{"formula": "TiSi on a Si(001) substrate, with Sb segregation", "xc": "r²SCAN", "energy per unit interface area [J m-2]": 1.58}